* MnPt4Ni5 (P4/m), (101) surface, 9.2 Å film: HSE06 density of states within about 0.2 eV of the Fermi level 0.265 states/eV per atom, spin polarisation near the Fermi level -17.58 %